Calculated properties

Q: What does LC-ωPBE-D3(BJ)/SMD//B3LYP-D4 give for the Si-N cleavage reaction in silicon nitride wet etching by aqueous HF2⁻ (model cluster Si(NH2)3-N(SiH3)2) (associative pathway, 3 additional explicit waters, etchant concentration 1 mol/L) (remark: this method missed its lab check; the change with temperature is unreliable; probably overstates the barrier, as another protonated group would leave first; ωB97M-V's Si-N barriers are far below those from measured etch rates)?
A: The log10 of the Eyring rate constant per bond (s⁻¹) at 80 °C and 1 M etchant is -1.4.

Q: What does hybrid DFT (HSE06) give for the point defect Si_{S} in zinc blende cadmium sulphide [F-43m]?
A: The (+4/+2) charge transition level above the VBM is 0.91 eV, the (+4/+2) charge transition level below the CBM is 1.20 eV, the (+2/0) charge transition level above the VBM is 1.26 eV, the (+2/0) charge transition level below the CBM is 0.84 eV, the acceptor ionization energy (0/-1) is 1.66 eV and the (0/-1) charge transition level below the CBM is 0.45 eV.

Task: estimate the B2GP-PLYP-D3(BJ)//ωB97X-D3(BJ) result for gaseous GeHBr3 (name: tribromogermane) (remark: not checked against measurements).
Answer: ionization energy (adiabatic) 10.17 eV, vertical first electron affinity 0.46 eV, EA (adiabatic) 1.66 eV and anion VDE 3.10 eV

Q: What does rev-vdW-DF2//r2SCAN+rVV10 give for (diisopropylamino)silane adsorbed on a-SiO2 (4.1 OH/nm²) (A = 1.45 nm² per cell) (remark: not checked against measurements; one patch of a glass that a learned potential made; the reference surface relaxed to a lower form; the slab has a lower form)?
A: The energy of molecular adsorption, with negative values meaning bound is -1.06 eV.